Computed values

Within GGA-PBEsol, W diffusion along the Σ11 (332)[1-10] symmetric tilt grain boundary in bcc Mo (remark: the same calculation in r2SCAN missed its lab check) is found to have a migration energy of the substitutional tungsten–molybdenum vacancy complex along [1-10] of 1.56 eV, a migration energy of the substitutional tungsten–molybdenum vacancy complex along [11-3] of 1.12 eV, an energy barrier for W interstitial or interstitialcy migration along [1-10] of 1.09 eV and an energy barrier for W interstitial or interstitialcy migration along [11-3] of 0.86 eV.